First-principles data

caesium calcium hydride (CsCaH3) (Pm-3m, No. 221), +2% isotropic strain within the (111) plane by GW (G₀W₀@PBE) -> computed smallest direct gap 5.358 eV
TiSnS4 (P2/m), at 4 GPa by PBE+D3(BJ) -> a 5.289 Å, length of lattice vector b 3.472 Å, c-axis length 6.156 Å, ρ_calc 4.332 g cm⁻³, mean nearest-neighbour (NN) spacing 2.443 Å